Computed values

bixbyite Y2O3, N–Ca defect pair (N_O–Ca_Y), charge +1, spin 1/2, on the Y site with 6 O at a mean 2.28 Å, about C1 symmetry, nucleus: Ca with 5 O at 2.27 to 2.33 Å and 1 N at 2.36 Å, part of the defect, 2.36 Å from the atom with the most spin by DD-PBE0 on HSE06 geometries (remark: the isotropic part lacks core polarization) -> isotropic hyperfine coupling constant a_iso of ⁴³Ca 1.43 MHz, anisotropic ⁴³Ca hyperfine constant b (A∥ = a + 2b) -1.36 MHz